Computed values

Formula, System, Theory, Remark, Result
"GaN(10-10) whose top Ga and N atoms carry one NH2 and one H respectively, after Br has displaced 2.0 NH2 per nm²", "periodic surface cell, 0.99 nm² in area", HSE06//r²SCAN+rVV10, -, highest occupied level of the slab's upper half (relative to vacuum) -6.69 eV; lowest unoccupied level of the slab's upper half (relative to vacuum) -2.98 eV
GaAs(110) (initially clean) + 2.2 HCl(ads) per nm², "periodic surface cell, 1.35 nm² in area", r²SCAN+rVV10, this method missed its lab check on level shifts, highest occupied level of the slab's upper half (relative to vacuum) -5.82 eV; lowest unoccupied level of the slab's upper half (relative to vacuum) -4.41 eV
"4H-SiC(000-1) surface with every top-layer C capped by one H, after 1.0 H per nm² are exchanged for I", "periodic surface cell, 0.98 nm² in area", HSE06//r²SCAN+rVV10, on the hexagonally stacked one of this polytype's two terraces; r2SCAN+rVV10 missed its lab check on level shifts, highest occupied level of the slab's upper half (relative to vacuum) -4.94 eV; lowest unoccupied level of the slab's upper half (relative to vacuum) -1.68 eV
"SrTiO3(001) (tetragonal, SrO-terminated), starting from the bare surface, with 2.5 O per square nanometre exchanged for 2 F apiece", "periodic surface cell, 1.21 nm² in area", r²SCAN+rVV10, -, highest occupied level of the slab's upper half (relative to vacuum) -5.89 eV; lowest unoccupied level of the slab's upper half (relative to vacuum) -3.32 eV
"HBr/α-Al2O3(1-102) adsorption system (1.6 molecules nm⁻², initially clean surface)", "periodic surface cell, 1.22 nm² in area", HSE06//r²SCAN+rVV10, -, highest occupied level of the slab's upper half (relative to vacuum) -7.85 eV; lowest unoccupied level of the slab's upper half (relative to vacuum) -2.22 eV
initially bare WO3(001) (monoclinic phase) + 1.8 HCl/nm² adsorbed, "periodic surface cell, 1.08 nm² in area", HSE06//r²SCAN+rVV10, -, highest occupied level of the slab's upper half (relative to vacuum) -8.36 eV; lowest unoccupied level of the slab's upper half (relative to vacuum) -6.22 eV
"hydroxylated MgO(111), with 13.1 bridging OH per nm², after adsorbing 4.4 HCl per nm²", 0.92 nm² cell, r²SCAN+rVV10, "a rebuilt layer, which a real surface needn't reach", highest occupied level of the slab's upper half (relative to vacuum) -7.17 eV
"Ge(100)-(2×1), with one H on each dimer atom, after replacing 6.3 H per nm² by Cl", 1.28 nm² cell, r²SCAN+rVV10, this method missed its lab check on level shifts, highest occupied level of the slab's upper half (relative to vacuum) -6.40 eV; lowest unoccupied level of the slab's upper half (relative to vacuum) -5.08 eV